First-principles data

compound  space group  case  functional  result
Si2N2O  Cmc21  (010) surface, 11.0 Å film  GGA-PBEsol  specific surface energy 2.18 J/m^2
Zn5S4Te  I-4m2  -  GGA-PBEsol  harmonic mean of the directional hole effective masses 0.447 m_e
zinc-blende CdS  F-43m  (110) surface, 10.3 Å film  GGA-PBEsol  specific surface energy 0.43 J/m^2
monoclinic Ga3In2ScN6  Cm  -  SCAN  calculated E_g 1.26 eV
orthorhombic PdSeS  Pca21  (1 0 0) face, d_slab = 5.8 Å  GGA-PBEsol  specific surface energy 0.46 J/m^2
Mo2S3Te  -  sheet  LAK  electron affinity 4.00 eV
trigonal Al2Ta3Ti3C4  P-3m1  substitutional Nb on the Ta site (6-fold site), substituted fraction x = 1/12  GGA-PBEsol  substitution energy E_sub 0.14 eV
tetragonal SnTaBa2O6  P4/mmm  substitutional K on the Ba site, dopant: K, 25%  r2SCAN meta-GGA  electronic density of states near the Fermi level (within about 0.4 eV) 0.081 states/eV per atom